First-principles data

KAg3Cd(CN)6 [P312]; HSE06; calculated bandgap: 3.56 eV
NaInTe2 [I-42d]; HSE06; calculated bandgap: 2.11 eV